Calculated properties

BeSiAsP (Cc) | HSE06 with spin–orbit coupling | undoped Seebeck coefficient along the best-conducting direction at 900 K -35 uV/K | 900 K undoped thermopower along the axis of second-highest σ -126 uV/K | 900 K undoped thermopower along the axis of third-highest σ -131 uV/K
α-Pb3V2O8 (C2) | DFT-HSE06 | optical dielectric constant 4.74 | optical index n 2.18 | double refraction 0.158 | reflectance in the transparent region below the gap 0.137 | optical polarizability 26.3 Å³ per formula unit